Simulation summary

* one N2 molecule on free-standing single-layer graphene with one N-substituted nanopore (six C atoms of one ring removed, 6 edge C → N): transition-state theory on RPBE-D3(0) on r²SCAN+rVV10 geometries (remark: not checked against measurements; rough, by a factor of ten or more; no tunnelling) log10(k/s⁻¹) for crossing the permeation barrier, per pore, from the gas at 1 bar and 25 °C -3.9, log10(k/s⁻¹) for crossing the permeation barrier, per pore, from the gas at 1 bar and 400 °C 1.4
* complex of one H2S molecule with a free-standing hexagonal BN monolayer whose pore (one missing six-atom ring) is lined by 6 H atoms, one per rim atom: transition-state theory on HSE06-D3(BJ) on r²SCAN+rVV10 geometries (remark: not checked against measurements; rough, by a factor of ten or more; no tunnelling) log10(k/s⁻¹) for crossing the permeation barrier, per pore, from the gas at 1 bar and 25 °C -33.6, log10(k/s⁻¹) for crossing the permeation barrier, per pore, from the gas at 1 bar and 400 °C -12.4
* one He atom on free-standing graphene with a divacancy whose 4 rim atoms are replaced by N: transition-state theory on RPBE-D3(0) on r²SCAN+rVV10 geometries (remark: not checked against measurements; rough, by a factor of ten or more; no tunnelling) log10(k/s⁻¹) for crossing the permeation barrier, per pore, from the gas at 1 bar and 25 °C -22.7, log10(k/s⁻¹) for crossing the permeation barrier, per pore, from the gas at 1 bar and 400 °C -6.4
* one Ar atom on free-standing graphene with a ten-atom hole (two fused rings) whose 8 rim atoms each carry one H: transition-state theory on HSE06-D3(BJ) on r²SCAN+rVV10 geometries (remark: not checked against measurements; rough, by a factor of ten or more; no tunnelling) log10(k/s⁻¹) for crossing the permeation barrier, per pore, from the gas at 1 bar and 25 °C -0.5, log10(k/s⁻¹) for crossing the permeation barrier, per pore, from the gas at 1 bar and 400 °C 3.4
* single HCl molecule interacting with a perfect freestanding hexagonal SiO2 bilayer: transition-state theory on rev-vdW-DF2 on r²SCAN+rVV10 geometries (remark: not checked against measurements; rough, by a factor of ten or more; no tunnelling) log10(k/s⁻¹) for crossing the permeation barrier, per pore, from the gas at 1 bar and 25 °C -19.7, log10(k/s⁻¹) for crossing the permeation barrier, per pore, from the gas at 1 bar and 400 °C -5.9
* one Ar atom on free-standing monolayer h-BN with a six-atom hole (one ring) whose 6 rim atoms each carry one H: transition-state theory on HSE06-D3(BJ) on r²SCAN+rVV10 geometries (remark: not checked against measurements; rough, by a factor of ten or more; no tunnelling) log10(k/s⁻¹) for crossing the permeation barrier, per pore, from the gas at 1 bar and 25 °C -24.5, log10(k/s⁻¹) for crossing the permeation barrier, per pore, from the gas at 1 bar and 400 °C -7.4